formula & space group & system & theory & remark & result \\
\hline
Mn4OsGa & C2/m & - & DFT-PBEsol & doubtful & E_f 0.00 eV per atom \\
Pb3SnSe3Te & Amm2 & - & WC & - & E_f -0.52 eV per atom \\
MgAg2ZrSe4 & I-4 & biaxially strained by +2.4% in the (001) plane & CHGNet 0.3.0+D3(BJ) (machine-learned potential) & - & strain energy per atom 0.829 meV per atom; average of the two in-plane principal stresses (tension taken as positive) 0.210 GPa \\
La2AsSe & C2/c & - & PET-OMat-S (machine-learned potential) & - & polycrystalline transverse sound velocity 2.373 km s⁻¹; θD from elastic constants 255.8 K \\